Simulation summary

| Crystal | Space group | Case | Theory | Remark | Result |
|---|---|---|---|---|---|
| orthorhombic Y<sub>2</sub>ScIn<sub>2</sub> | No. 71 | - | PBEsol+SOC | - | calculated band gap 0.00 eV |
| orthorhombic Hf<sub>4</sub>PtZn | No. 65 | - | HISS | - | calculated band gap 0.00 eV |
| InAlBAs3 | Pmn2_1, orthorhombic | - | r²SCAN | - | mean electron mass 0.37 electron masses |
| cubic Mo<sub>7</sub>Ge | No. 200 | - | MACE-MPA-0 (machine-learned potential) | without LO-TO splitting | top optical phonon 215 cm⁻¹ |
| AgMgRhH6 | F-43m | - | AM05 | - | mean electron mass 0.59 electron masses |
| tetragonal Mo<sub>4</sub>Ir<sub>3</sub>Rh | No. 139 | - | BLYP | - | density of states within about 0.4 eV of the Fermi level 0.650 states/eV per atom |
| trigonal Hf<sub>2</sub>ZrSnSe<sub>8</sub> | No. 156 | - | MACE-MPA-0 (machine-learned potential) | doubtful: it includes the strain energy of another functional's geometry | energy of formation -1.09 eV per atom |
| hexagonal V<sub>4</sub>AuCuC<sub>2</sub> | No. 187 | - | WC | - | volume 11.8 Å³ per atom |
| zinc silicate-III | - | under +3% shear between [001] and [010] | HSE06 | without LO-TO splitting | top optical phonon 1035 cm⁻¹ |
| MgAlIn2 | I-4m2 | +3% biaxial strain in the (001) plane, other dimensions held | HSE06 | without LO-TO splitting | top optical phonon 176 cm⁻¹ |
| monoclinic TiMoGeSi<sub>3</sub> | No. 5 | - | PBEsol | - | lowest optical phonon at the zone centre (negative if imaginary) 155.2 cm⁻¹; electron-phonon coupling constant λ 0.333; electrons' mean free path at 300 K 7.432 nm |
| PtPd3 | Cmmm | - | r²SCAN | without LO-TO splitting | top optical phonon 228 cm⁻¹ |